With DFT (r2SCAN), we obtain for a Li(i) center in YTa3N6 in No. 11 (remark: may include the filling of a band) a binding energy of one added Li atom of 0.82 eV and a voltage for one added Li atom of 0.82 V.
With hybrid DFT (HSE06), we obtain for CdZnTe2 in No. 122 a theoretical least direct gap of 1.81 eV and a theoretical band gap with spin-orbit coupling of 1.51 eV.